Calculated properties

At the HSE06 level, near-interface V_Ge in a SiO2/Si0.75Ge0.25(110) stack (Si0.75Ge0.25 strained to the Si lattice) (Si0.75Ge0.25 side of interface 1, d = 8.7 Å, NN = 2 Ge + 2 Si) (remark: one site in one model; this method missed its lab check) shows a vertical transition level relative to the valence band maximum of Si0.75Ge0.25, q = -1 → -2 of 1.01 eV, a lattice relaxation energy following the vertical -1 → -2 transition of 0.17 eV, a vertical transition level relative to the valence band maximum of Si0.75Ge0.25, q = -2 → -1 of 0.56 eV, a lattice relaxation energy following the vertical -2 → -1 transition of 0.28 eV and a 1D configuration coordinate offset ΔQ, charge states -1/-2 of 5.5 amu^½ Å.